Computed values

Calculations on LiPdH3 [#221] with r2SCAN yield a cell volume per atom of 8.4 A^3/atom. With r2SCAN+rVV10, we obtain for Ba3Si6O12N2 [#147] a cell volume per atom of 13.6 A^3/atom.